Simulation summary

HSE06 hybrid DFT gives the (010) surface of Sr3RuC4 (space group C2/m) (7.5 Å film) (remark: doubtful: it includes the strain energy of another functional's geometry) a surface formation energy of 1.0 J/m2.
HSE12s predicts that AlB2-type TiB₂(101̄1) surface (8.1 Å thick film) (remark: doubtful: it includes the strain energy of another functional's geometry) has a surface formation energy of 3.4 J/m2.
PET-OMat-S (machine-learned potential) gives cubic Al₂CuNi(110) surface (space group Fm3̄m, No. 225) (10.3 Å thick film) a surface formation energy of 1.2 J/m2.
DFT (PBEsol) predicts that tetragonal RhNb(101) surface (space group P4/mmm, No. 123) (11.4 Å thick film) (remark: doubtful: the cells may differ in a second way, such as a distortion that only some of them made, so their differences needn't come from the stated change) has a surface formation energy of 2.4 J/m2.
HSE06 hybrid DFT predicts that rhombohedral Pd₄W(101̄1) surface (space group R3̄m, No. 166) (9.5 Å thick film) (remark: doubtful: it includes the strain energy of another functional's geometry) has a surface formation energy of 1.9 J/m2.
MACE-MPA-0 (machine-learned potential) predicts that rhombohedral Ga₃ZnCo₄(112̄0) surface (space group R3̄m, No. 166) (4.0 Å thick film) has a surface formation energy of 1.6 J/m2.
r2SCAN meta-GGA predicts that rhombohedral AlZn₂Ca₄(101̄1) surface (space group R3̄m, No. 166) (8.7 Å thick film) has a surface formation energy of 0.5 J/m2.
EAM (force field) predicts that tetragonal CuMoTi(100) surface (space group P4/nmm, No. 129) (6.2 Å thick film) has a surface formation energy of 2.0 J/m2.